First-principles data

With r2SCAN + T-matrix and Boltzmann transport, we obtain for Ni_Si in diamond cubic silicon (neutral) (remark: this method missed its lab check; the change in the bonds probably reaches beyond the atoms calculated; rough, as it's largely extrapolated to long waves; rough, as its electronic state depends on the k-points; rough, as an atom is too loosely held to be harmonic) a lattice thermal conductivity at 300 K for a defect concentration of 1 × 10²¹ cm⁻³ of 8.81 W/(m K). Calculations on Zn_In in cubic indium(III) oxide (C2-symmetric In site, charge -1, no free-carrier scattering, 1e20 defects/cm³) with r2SCAN + T-matrix and Boltzmann transport (remark: this method missed its lab check on dopants that give free carriers; the defect's scattering is probably a little low) yield a lattice thermal conductivity (T = 300 K, boundary mean free path Λb = 20 nm) of 3.68 W/(m K), a lattice thermal conductivity (T = 300 K, boundary mean free path Λb = 100 nm) of 6.14 W/(m K) and a lattice thermal conductivity (T = 300 K, boundary mean free path Λb = 1000 nm) of 10.3 W/(m K). Calculations on As_Zr in monoclinic zirconium dioxide (charge -1, no free-carrier scattering, 1e20 defects/cm³, averaged over directions) with PBEsol (partly with r2SCAN force constants) + T-matrix and Boltzmann transport (remark: the same calculation in r2SCAN missed its lab check on dopants that give free carriers; the host's anharmonic force constants fit less well than usual) yield a phonon thermal conductivity at 300 K with the defect's mass mismatch but unchanged force constants of 10.7 W/(m K). With HSE06 (partly with r2SCAN force constants) + T-matrix and Boltzmann transport, we obtain for Na_i in 3C-silicon carbide (charge +1, no free-carrier scattering, 1e20 defects/cm³) (remark: the same calculation in r2SCAN missed its lab check on dopants that give free carriers; the defect's scattering is probably a little low; may not be converged in the phonon mesh) a κ_lat at 300 K with defect-induced IFC changes alone (defect mass set to zero) of 326 W/(m K). Calculations on Ni_Al in alpha-aluminum oxide (charge -1, 2 unpaired electrons, no free-carrier scattering, 1e20 defects/cm³) with PBEsol (partly with r2SCAN force constants) + T-matrix and Boltzmann transport (remark: the same calculation in r2SCAN missed its lab check on dopants that give free carriers; the defect's scattering is probably a little low; leaves out scattering by the defect's spin or reorientation) yield a lattice thermal conductivity perpendicular to the c axis at 300 K of 31.1 W/(m K) and a phonon thermal conductivity parallel to the c-axis at T = 300 K of 31.2 W/(m K). Calculations on N_O in wurtzite beryllia (neutral, 1 unpaired electron, 1e20 defects/cm³, averaged over directions) with HSE06 (partly with r2SCAN force constants) + T-matrix and Boltzmann transport (remark: the same calculation in r2SCAN missed its lab check; leaves out scattering by the defect's spin or reorientation) yield a lattice thermal conductivity (T = 300 K, boundary mean free path Λb = 20 nm) of 48.4 W/(m K), a lattice thermal conductivity (T = 300 K, boundary mean free path Λb = 100 nm) of 112 W/(m K) and a lattice thermal conductivity (T = 300 K, boundary mean free path Λb = 1000 nm) of 181 W/(m K). Calculations on Mn on C's site in C [Fd-3m] (charge -1, no free-carrier scattering, 1e20 defects/cm³) with PBEsol (partly with r2SCAN force constants) + T-matrix and Boltzmann transport (remark: the same calculation in r2SCAN missed its lab check on dopants that give free carriers; from a small supercell, whose images affect the defect strongly) yield a phonon thermal conductivity at 300 K with the defect's mass mismatch but unchanged force constants of 688 W/(m K) and a LTC at 300 K with the defect modelled solely by changes in interatomic force constants of 970 W/(m K). With PBEsol (partly with r2SCAN force constants) + T-matrix and Boltzmann transport, we obtain for Mo_Al in wurtzite aluminum nitride (charge +3, no free-carrier scattering, 1e20 defects/cm³, averaged over directions) (remark: the same calculation in r2SCAN missed its lab check on dopants that give free carriers; the defect's scattering is probably a little low; from a small supercell, whose images affect the defect strongly) a LTC at 300 K with the defect modelled solely by changes in interatomic force constants of 180 W/(m K). Calculations on a vacancy on N's site in β-Si3N4 [P63/m] (6h N site, charge +1, no free-carrier scattering, averaged over directions) with HSE06 (partly with r2SCAN force constants) + T-matrix and Boltzmann transport (remark: the same calculation in r2SCAN missed its lab check on dopants that give free carriers; the defect's scattering is probably a little low; this method makes the pure crystal's conductivity far too high; a lower structure may have been missed; this charge state may not be the stable one) yield a κ_lat(300 K) at a defect concentration of 1×10¹⁷ cm⁻³ of 204 W/(m K), a lattice thermal conductivity at 300 K for a defect concentration of 1 × 10¹⁸ cm⁻³ of 198 W/(m K), a κph (T = 300 K, n_def = 1 × 10¹⁹ cm⁻³) of 165 W/(m K), a lattice contribution to the thermal conductivity at 300 K with 1 × 10²⁰ defects per cm³ of 83.4 W/(m K) and a lattice thermal conductivity at 300 K for a defect concentration of 1 × 10²¹ cm⁻³ of 28.8 W/(m K). With PBEsol (partly with r2SCAN force constants) + T-matrix and Boltzmann transport, we obtain for Fe_i in monoclinic hafnia (charge +3, 3 unpaired electrons, no free-carrier scattering, averaged over directions) (remark: the same calculation in r2SCAN missed its lab check on dopants that give free carriers; the defect's scattering is probably a little low; leaves out scattering by the defect's spin or reorientation; the host's anharmonic force constants fit less well than usual) a κ_lat(300 K) at a defect concentration of 1×10¹⁷ cm⁻³ of 13.1 W/(m K), a lattice thermal conductivity at 300 K for a defect concentration of 1 × 10¹⁸ cm⁻³ of 13.1 W/(m K), a κph (T = 300 K, n_def = 1 × 10¹⁹ cm⁻³) of 12.7 W/(m K), a lattice contribution to the thermal conductivity at 300 K with 1 × 10²⁰ defects per cm³ of 10.2 W/(m K) and a lattice thermal conductivity at 300 K for a defect concentration of 1 × 10²¹ cm⁻³ of 5.28 W/(m K). With r2SCAN + T-matrix and Boltzmann transport, we obtain for As on O's site in beta-Ga2O3 [C2/m] (threefold (two tetrahedral Ga neighbors) O site, charge -1, As relaxed off the site, no free-carrier scattering, 1e20 defects/cm³, averaged over directions) (remark: this method missed its lab check on dopants that give free carriers; the defect's scattering is probably a little low) a LTC at 300 K with the defect modelled solely by changes in interatomic force constants of 14.1 W/(m K). With PBEsol (partly with r2SCAN force constants) + T-matrix and Boltzmann transport, we obtain for Ru_Ge in diamond-cubic germanium (neutral, 1e20 defects/cm³) (remark: the same calculation in r2SCAN missed its lab check; from a small supercell, whose images affect the defect strongly; the host's gap nearly or wholly closes in this functional; sensitive to a small gap between the defect's levels) a phonon thermal conductivity at 300 K with the defect's mass mismatch but unchanged force constants of 47.5 W/(m K) and a LTC at 300 K with the defect modelled solely by changes in interatomic force constants of 39.7 W/(m K). With HSE06 (partly with r2SCAN force constants) + T-matrix and Boltzmann transport, we obtain for Co_Mg in rock salt magnesia (charge +1, no free-carrier scattering, 1e20 defects/cm³) (remark: the same calculation in r2SCAN missed its lab check on dopants that give free carriers) a phonon thermal conductivity at 300 K with the defect's mass mismatch but unchanged force constants of 47.5 W/(m K). Calculations on B_P in B3 aluminium phosphide (charge -2, no free-carrier scattering, 1e20 defects/cm³) with HSE06 (partly with r2SCAN force constants) + T-matrix and Boltzmann transport (remark: the same calculation in r2SCAN missed its lab check on dopants that give free carriers) yield a phonon thermal conductivity at 300 K with the defect's mass mismatch but unchanged force constants of 89.3 W/(m K). Calculations on Na_Ga in zinc blende gallium(III) phosphide [No. 216] (charge -2, no free-carrier scattering, 1e20 defects/cm³) with r2SCAN + T-matrix and Boltzmann transport (remark: this method missed its lab check on dopants that give free carriers; the defect's scattering is probably a little low) yield a lattice thermal conductivity (T = 300 K, boundary mean free path Λb = 20 nm) of 5.86 W/(m K), a lattice thermal conductivity (T = 300 K, boundary mean free path Λb = 100 nm) of 11.7 W/(m K) and a lattice thermal conductivity (T = 300 K, boundary mean free path Λb = 1000 nm) of 20.0 W/(m K). Calculations on Ga on In's site in wurtzite InN [P63mc] (neutral, averaged over directions) with r2SCAN + T-matrix and Boltzmann transport (remark: this method missed its lab check) yield a κ_lat(300 K) at a defect concentration of 1×10¹⁷ cm⁻³ of 118 W/(m K), a lattice thermal conductivity at 300 K for a defect concentration of 1 × 10¹⁸ cm⁻³ of 116 W/(m K), a κph (T = 300 K, n_def = 1 × 10¹⁹ cm⁻³) of 107 W/(m K), a lattice contribution to the thermal conductivity at 300 K with 1 × 10²⁰ defects per cm³ of 75.5 W/(m K) and a lattice thermal conductivity at 300 K for a defect concentration of 1 × 10²¹ cm⁻³ of 35.6 W/(m K). With HSE06 (partly with r2SCAN force constants) + T-matrix and Boltzmann transport, we obtain for P_Zn in rhombohedral indium gallium zinc oxide [No. 160] (ordered model, charge +3, no free-carrier scattering, averaged over directions) (remark: the same calculation in r2SCAN missed its lab check on dopants that give free carriers; the defect's scattering is probably a little low; the real, disordered material conducts heat much less well) a κ_lat(300 K) at a defect concentration of 1×10¹⁷ cm⁻³ of 25.4 W/(m K), a lattice thermal conductivity at 300 K for a defect concentration of 1 × 10¹⁸ cm⁻³ of 25.2 W/(m K), a κph (T = 300 K, n_def = 1 × 10¹⁹ cm⁻³) of 23.5 W/(m K), a lattice contribution to the thermal conductivity at 300 K with 1 × 10²⁰ defects per cm³ of 16.8 W/(m K) and a lattice thermal conductivity at 300 K for a defect concentration of 1 × 10²¹ cm⁻³ of 8.49 W/(m K). With HSE06 (partly with r2SCAN force constants) + T-matrix and Boltzmann transport, we obtain for Na on Zn's site in wurtzite ZnO [P63mc] (charge -1, no free-carrier scattering, averaged over directions) (remark: the same calculation in r2SCAN missed its lab check on dopants that give free carriers; the defect's scattering is probably a little low) a κ_lat(300 K) at a defect concentration of 1×10¹⁷ cm⁻³ of 54.1 W/(m K), a lattice thermal conductivity at 300 K for a defect concentration of 1 × 10¹⁸ cm⁻³ of 54.0 W/(m K), a κph (T = 300 K, n_def = 1 × 10¹⁹ cm⁻³) of 53.0 W/(m K), a lattice contribution to the thermal conductivity at 300 K with 1 × 10²⁰ defects per cm³ of 45.1 W/(m K) and a lattice thermal conductivity at 300 K for a defect concentration of 1 × 10²¹ cm⁻³ of 22.7 W/(m K). Calculations on a vacant Ga lattice site in wurtzite gallium(III) nitride (charge -3, no free-carrier scattering, averaged over directions) with HSE06 (partly with r2SCAN force constants) + T-matrix and Boltzmann transport (remark: the same calculation in r2SCAN missed its lab check on dopants that give free carriers; the defect's scattering is probably a little low; a lower structure may have been missed; this charge state may not be the stable one) yield a κ_lat(300 K) at a defect concentration of 1×10¹⁷ cm⁻³ of 238 W/(m K), a lattice thermal conductivity at 300 K for a defect concentration of 1 × 10¹⁸ cm⁻³ of 232 W/(m K), a κph (T = 300 K, n_def = 1 × 10¹⁹ cm⁻³) of 191 W/(m K), a lattice contribution to the thermal conductivity at 300 K with 1 × 10²⁰ defects per cm³ of 92.4 W/(m K) and a lattice thermal conductivity at 300 K for a defect concentration of 1 × 10²¹ cm⁻³ of 29.7 W/(m K). With PBEsol (partly with r2SCAN force constants) + T-matrix and Boltzmann transport, we obtain for C_Ga in ZB gallium(III) arsenide (charge +1, no free-carrier scattering, 1e20 defects/cm³) (remark: the same calculation in r2SCAN missed its lab check on dopants that give free carriers; the defect's scattering is probably a little low) a lattice thermal conductivity (T = 300 K, boundary mean free path Λb = 20 nm) of 4.92 W/(m K), a lattice thermal conductivity (T = 300 K, boundary mean free path Λb = 100 nm) of 9.74 W/(m K) and a lattice thermal conductivity (T = 300 K, boundary mean free path Λb = 1000 nm) of 17.9 W/(m K). Calculations on Nb_Sn in rutile stannic oxide (charge +1, no free-carrier scattering, averaged over directions) with PBEsol (partly with r2SCAN force constants) + T-matrix and Boltzmann transport (remark: the same calculation in r2SCAN missed its lab check on dopants that give free carriers; the defect's scattering is probably a little low; the change in the bonds probably reaches beyond the atoms calculated) yield a κ_lat(300 K) at a defect concentration of 1×10¹⁷ cm⁻³ of 38.4 W/(m K), a lattice thermal conductivity at 300 K for a defect concentration of 1 × 10¹⁸ cm⁻³ of 38.3 W/(m K), a κph (T = 300 K, n_def = 1 × 10¹⁹ cm⁻³) of 37.6 W/(m K), a lattice contribution to the thermal conductivity at 300 K with 1 × 10²⁰ defects per cm³ of 33.3 W/(m K) and a lattice thermal conductivity at 300 K for a defect concentration of 1 × 10²¹ cm⁻³ of 20.3 W/(m K). With PBEsol (partly with r2SCAN force constants) + T-matrix and Boltzmann transport, we obtain for Sb_Ge in argutite (germania) (charge +1, no free-carrier scattering, 1e20 defects/cm³) (remark: the same calculation in r2SCAN missed its lab check on dopants that give free carriers; the defect's scattering is probably a little low) a lattice thermal conductivity perpendicular to the c axis at 300 K of 33.7 W/(m K) and a phonon thermal conductivity parallel to the c-axis at T = 300 K of 55.1 W/(m K). Calculations on O_i in zinc blende boron phosphide [No. 216] (neutral) with r2SCAN + T-matrix and Boltzmann transport (remark: this method missed its lab check; rough, as an atom is too loosely held to be harmonic) yield a κ_lat(300 K) at a defect concentration of 1×10¹⁷ cm⁻³ of 472 W/(m K), a lattice thermal conductivity at 300 K for a defect concentration of 1 × 10¹⁸ cm⁻³ of 462 W/(m K), a κph (T = 300 K, n_def = 1 × 10¹⁹ cm⁻³) of 402 W/(m K), a lattice contribution to the thermal conductivity at 300 K with 1 × 10²⁰ defects per cm³ of 239 W/(m K) and a lattice thermal conductivity at 300 K for a defect concentration of 1 × 10²¹ cm⁻³ of 85.4 W/(m K). Calculations on Y on B's site in cubic BAs [F-43m] (neutral, Y relaxed off the site, like an interstitial beside a vacancy, 1e20 defects/cm³) with PBEsol (partly with r2SCAN force constants) + T-matrix and Boltzmann transport (remark: the same calculation in r2SCAN missed its lab check; from a small supercell, whose images affect the defect strongly) yield a phonon thermal conductivity at 300 K with the defect's mass mismatch but unchanged force constants of 190 W/(m K) and a LTC at 300 K with the defect modelled solely by changes in interatomic force constants of 105 W/(m K). With HSE06 (partly with r2SCAN force constants) + T-matrix and Boltzmann transport, we obtain for Mg_In in zinc blende indium(III) phosphide [No. 216] (charge -1, no free-carrier scattering, 1e20 defects/cm³) (remark: the same calculation in r2SCAN missed its lab check on dopants that give free carriers; the defect's scattering is probably a little low; the change in the bonds probably reaches beyond the atoms calculated) a lattice thermal conductivity (T = 300 K, boundary mean free path Λb = 20 nm) of 4.05 W/(m K), a lattice thermal conductivity (T = 300 K, boundary mean free path Λb = 100 nm) of 9.33 W/(m K) and a lattice thermal conductivity (T = 300 K, boundary mean free path Λb = 1000 nm) of 20.4 W/(m K).